Computed values

[PET-MAD-S 1.6 (machine-learned potential)] InGaTe2 in I4/mcm: energy relative to the I222 structure = -48.69 meV/atom